Calculated properties

Task: estimate the HSE06 result for a Mg_{Al}-Mg_{Al} pair in theta-aluminum(III) oxide (C2/m) (charge 0, spin 1, on the Al site with 6 O at a mean 1.93 Å and the Al site with 6 O at a mean 1.93 Å, about Ci symmetry, nucleus: Al with 6 O at 1.87 to 1.96 Å, 1.96 Å from the atom with the most spin, mean of 2 alike) (remark: the isotropic part lacks core polarization).
Answer: smallest-magnitude principal value of the ²⁷Al hyperfine tensor -6.61 MHz, intermediate-magnitude principal component of A(²⁷Al) -8.11 MHz and largest-magnitude principal value of the ²⁷Al hyperfine tensor -8.25 MHz